Computed values

With r2SCAN+rVV10//rev-vdW-DF2, we obtain for the reaction SiBr4* → SiBr3* + Br* on Si-terminated C54-TiSi2(111) (remark: not checked against measurements) a reaction energy for separately adsorbed reactants and products of -0.95 eV.